DFT results

When an In atom (with a share of the trapped electrons; neighbours O at 2.11, 2.17 and 2.25 Å; nearest metal Zn at 2.56 Å; 3.93 Å from the defect) at interstitial H (charge -1; as a hydroxyl; nearest metals Ga at 2.3 Å, In at 2.4 Å, Ga at 2.4 Å, Ga at 2.6 Å and In at 3.0 Å) in amorphous InGaZnO4 is calculated with LAK ΔSCF on r²SCAN geometries (remark: not checked against measurements; a learned potential made the glass; metals trap two of the electrons, and in HSE06 such forms are almost never as stable as charge +1; includes a lasting rearrangement of the glass; without the cell's charged background, about 0.2 eV higher per unit of positive charge), the XPS chemical shift ΔEb of the In 3d level relative to its mean in the defect-free film is -0.40 eV.